Compound  Case  Theory  Remark  ¹⁷O quadrupolar coupling constant C_Q [MHz]  η (EFG)
amorphous indium gallium oxide with an atomic In:Ga ratio of 1:1  O atom (neighbours Ga at 1.99 Å (which has 4 O), In at 2.06 Å (5 O), In at 2.18 Å (6 O), In at 2.22 Å (7 O); 2.48 Å from the defect) at interstitial H (charge -1; as H on metal; nearest metals Ga at 1.7 Å, In at 2.0 Å, In at 2.7 Å, Ga at 3.0 Å and In at 3.6 Å)  LAK on r2SCAN geometries  such values missed their lab check; a learned potential made the glass; usually not the lowest form at this charge  -2.30  0.79